First-principles data

amorphous InGaZnO₄ generated with a cooling rate of 270 K/ps, O atom (bonded to 2 In, 1 Ga and 1 Zn; 2.59 Å from the defect) at an O vacancy holding one H (charge +1; as H on metal; the missing O was bonded to 2 In and 2 Zn; nearest metals Zn at 1.8 Å, Zn at 1.8 Å, In at 2.6 Å, In at 2.7 Å and Ga at 2.8 Å) / HSE06 on r2SCAN geometries (remark: such values missed their lab check; a learned potential made the glass) / ¹⁷O QCC (C_Q) 3.16 MHz